{"formula": "amorphous InGaZnO₄", "case": "O atom (neighbours Zn at 1.96 Å (which has 4 O), Ga at 2.03 Å (5 O), In at 2.13 Å (5 O), In at 2.29 Å (6 O); 2.71 Å from the defect) at an O vacancy (charge +2; the missing O was bonded to 1 In, 1 Ga and 2 Zn; nearest metals Zn at 2.2 Å, Zn at 2.4 Å, In at 2.4 Å, Ga at 3.0 Å and In at 3.6 Å)", "xc": "LAK ΔSCF on r2SCAN geometries", "remark": "not checked against measurements; a learned potential made the glass; includes a lasting rearrangement of the glass; without the cell's charged background, about 0.2 eV higher per unit of positive charge", "ΔBE(O 1s) relative to the O mean in the defect-free film [eV]": 0.11}